Formula & Symmetry & System & observed & Theory & Result \\
\hline
SnSi4C5 & Cm & - & - & HSE06 hybrid DFT & theoretical largest gap near E$_{F}$ 1.828 eV; theoretical HOMO-LUMO energy gap ΔE$_{HL}$ 1.828 eV \\
GeSi3O8 & Cmmm & - & - & mBJ & theoretical largest gap near E$_{F}$ 5.428 eV; theoretical HOMO-LUMO energy gap ΔE$_{HL}$ 5.428 eV \\
strontium cerate & P3m1 & -1.5% biaxial strain in the (0001) plane, indexed on the ordered cell & - & PBE0 & theoretical largest gap near E$_{F}$ 4.347 eV; theoretical HOMO-LUMO energy gap ΔE$_{HL}$ 4.347 eV \\
Ge5Si9 & R3m & As substituting for Ge (site 1 of 5), 1 in 15 & - & DFT-LDA & theoretical largest gap near E$_{F}$ 0.396 eV; theoretical HOMO-LUMO energy gap ΔE$_{HL}$ 0.000 eV \\
BiNaTe$_{2}$ & R3m & sodium-site magnesium (Mg$_{\mathrm{Na}}$), x_Mg = 25% & - & SCAN & theoretical largest gap near E$_{F}$ 0.356 eV; theoretical HOMO-LUMO energy gap ΔE$_{HL}$ 0.000 eV \\
platinum diselenide & - & neutral platinum-site vacancy (V$_{\mathrm{Pt}}$) in a sheet, simulation box of 36 atoms & - & optB88-vdW & theoretical largest gap near E$_{F}$ 0.464 eV; theoretical HOMO-LUMO energy gap ΔE$_{HL}$ 0.464 eV \\
Ga$_{2}$InP$_{2}$As & P3m1 & phosphorus-site sulfur (S$_{\mathrm{P}}$) (next to 4 Ga), 1 of 8 replaced & - & HSE06 hybrid DFT & theoretical largest gap near E$_{F}$ 1.041 eV; theoretical HOMO-LUMO energy gap ΔE$_{HL}$ 0.000 eV \\
alpha-quartz silicon dioxide & - & oxygen-site nitrogen (N$_{\mathrm{O}}$), 1 of 18 replaced & undoped SiO2 (α-quartz, P3121): band gap 8.9 eV & HSE06@PBE & theoretical largest gap near E$_{F}$ 3.722 eV; theoretical HOMO-LUMO energy gap ΔE$_{HL}$ 2.885 eV; total magnetic moment per cell 1 μB; largest atomic spin magnetic moment 0.283 μB \\